Computed values

| Formula | Symmetry | System | Functional | Remark | Result |
|---|---|---|---|---|---|
| CoPd2 | Immm | (013) surface | r2SCAN | - | workfunction 4.82 eV |
| defect chalcopyrite HgGa2Te4 | I-4 | - | DD-RSH-CAM with spin-orbit coupling | - | offset of the lowest direct gap above the band gap calculated with DD-RSH-CAM 0.00 eV |
| KCu3Te3 | R-3 | - | r2SCAN | - | density ρ 5.30 g/cm³; formation energy with respect to competing phases 28 meV per atom; energy of cohesion 3.12 eV per atom; N(EF) 0.49 per eV per atom |
| Ni3Sn4 | C2/m | - | PBEsol | - | bulk modulus K 116 GPa |
| Fe2O2(TeO3) | P21/c | - | r²SCAN+U | - | theoretical minimum direct band gap 2.57 eV |
| K5BiO5 | C2 | - | Boltzmann equation in r²SCAN | - | average frequency-normalised phonon broadening at 300 K at the r2SCAN level 14.0 % |
| MoPd7 | P4/mmm | - | r2SCAN | the magnetic order is undecided | maximum local magnetic moment 0.33 μB; μ0M 0.00 T; magnitude of the spin polarisation P at the Fermi energy 0.00 %; FM stabilisation energy against the most favourable competing order -1.1 meV per magnetic atom |
| HfO2 | Pca21 | - | r2SCAN | - | total magnetic moment per atom 0.00 Bohr magnetons per atom |
| TlTeI3 | P21/c | wavelength: 355, thickness: 2000, diameter: 50, bias: 3, gap: HSE06, bands: semilocal | a photodiode's simulation (drift-diffusion, with HSE06's gap and AMSET on r²SCAN's bands) | - | photodiode 3 dB bandwidth 0.24 GHz; QE (λ = 355 nm) 100 %; bandwidth-efficiency product (BEP) 0.24 GHz; saturation current density J_sat 20.0 A/cm² |
| ScInTe3 | R3m | temperature: 600, bands: hse06, carriers: electrons, doping: 19 | AMSET without the carriers' screening of phonons (r²SCAN's bands fitted to HSE06's, with spin-orbit coupling) | - | electron mobility at 600 K (AMSET) 30 cm² V⁻¹ s⁻¹; second-best-axis μn at 600 K computed with AMSET 32 cm² V⁻¹ s⁻¹; Fröhlich scattering fraction for electrons in the impurity-free crystal at 600 K 92 %; Fröhlich scattering rate for electrons in the pristine material at 600 K 109.7 per ps; electron mobility at n = 10¹⁹ cm⁻³ and 600 K (AMSET) 27 cm² V⁻¹ s⁻¹; electrical conductivity at an electron concentration of 10¹⁹ cm⁻³ and 600 K (AMSET) 43 S/cm |
| InSbS3 | P21/m | - | r²SCAN+rVV10 | - | phononic thermal conductivity κph parallel to the crystallographic a axis at 300 K from the BTE at the r2SCAN level 1.01 W/(m K); κL along b at 300 K (r2SCAN, phonon BTE) 1.67 W/(m K); r2SCAN BTE lattice thermal conductivity along c at 300 K 1.22 W/(m K); cutoff MFP giving half of the total lattice thermal conductivity at 300 K by the BTE with the r2SCAN meta-GGA 15.4 nm; isotopically pure average lattice thermal conductivity at 300 K (r2SCAN, BTE) 1.29 W/(m K); proportion of heat-carrying phonon scattering due to four-phonon interactions in an r2SCAN BTE calculation at 300 K 12.0 % |
| Ti4AlN2 | Cmcm | (1 3 0) face | r2SCAN | - | γ_surf 1.85 J m⁻² |
| CsGaSe3 | P21/c | - | phonons at Γ and the response to a field (r²SCAN+rVV10) | - | low-frequency dielectric constant used as input to AMSET 8.1; effective polar phonon energy 11 meV |
| Hf2PSe2 | R-3m | - | r2SCAN | - | average volume per atom 22.6 A^3/atom |
| CuCo4InSe8 | F-43m | - | r2SCAN | - | E_f -0.38 eV per atom |
| Hf2CSb | P63/mmc | - | r2SCAN | - | shear modulus 63.1 GPa; Young's modulus E 166 GPa |